thermal ALD of Ir on Ir(111) from Ir(C2H4)2Cp, then NH3 (doses: 10 Pa for 2 s then 100 Pa for 10 s, with 5 s purges) was studied in a mean-field microkinetic model on optB88-vdW//rev-vdW-DF2 (worse than guessing on published processes) (remark: this model missed its lab check; the model has no sink for the precursor's carbon, so any that stays limits growth; self-limited growth), where its net Ir growth per cycle (400 °C) equals 2.1 atoms/nm².